Simulation summary

Formula  Symmetry  Case  experiment  Theory  Remark  Result
orthorhombic Sn2GeSi5  Amm2, no. 38  neutral vacant tin site (VSn) (next to 4 Si), supercell size: 32 atoms  -  DFT-HSE06  doubtful: the cell, or its vacuum, may be too small for this result  computed width of the largest electronic gap close to E_F 0.434 eV; computed E_LUMO − E_HOMO 0.434 eV
orthorhombic GeSi2N4  Imma, no. 74  oxygen on the nitrogen site (ON) (next to 1 Ge and 3 Si), 1 in every 16 substituted  -  DFT (LDA)  doubtful: it includes the strain energy of another functional's geometry  ΔE_sub -0.88 eV
FeNiB2  Pmn21  -  -  MACE-MPA-0 (machine-learned potential)  -  volume 7.9 Å^3/atom
vacancy-ordered double perovskite Rb2WCl6  -  -  formation enthalpy -1429 kJ/mol, or -1.646 eV/atom (single crystal, 298 K)  PET-OMAD-S (machine-learned potential)  -  formation energy from the elements -1.39 eV atom⁻¹